First-principles data

compound & space group & theory & result \\
\hline
Ga3AuCa3Ge2 & P-62m & DFT-r2SCAN & interband part of Im ε(ω) at a photon energy of 3 eV 15; interband part of Im ε(ω) at a photon energy of 5 eV 6.2 \\
ZnPd12Hf3 & P4/mmm & DFT-r2SCAN & interband part of Im ε(ω) at a photon energy of 0.5 eV 27; interband part of Im ε(ω) at a photon energy of 0.75 eV 20; interband part of Im ε(ω) at a photon energy of 1 eV 11; interband part of Im ε(ω) at a photon energy of 1.25 eV 12; interband part of Im ε(ω) at a photon energy of 1.5 eV 15; interband part of Im ε(ω) at a photon energy of 2 eV 33 \\
Sn4Ni15V & P4/mmm & DFT-r2SCAN & interband part of Im ε(ω) at a photon energy of 0.5 eV 51; interband part of Im ε(ω) at a photon energy of 0.75 eV 77; interband part of Im ε(ω) at a photon energy of 1 eV 78; interband part of Im ε(ω) at a photon energy of 1.25 eV 65; interband part of Im ε(ω) at a photon energy of 1.5 eV 47; interband part of Im ε(ω) at a photon energy of 2 eV 24 \\
PtAg3 & R-3m & DFT-r2SCAN & interband part of Im ε(ω) at a photon energy of 0.5 eV 62; interband part of Im ε(ω) at a photon energy of 0.75 eV 40; interband part of Im ε(ω) at a photon energy of 1 eV 33; interband part of Im ε(ω) at a photon energy of 1.25 eV 17; interband part of Im ε(ω) at a photon energy of 1.5 eV 12; interband part of Im ε(ω) at a photon energy of 2 eV 8.1 \\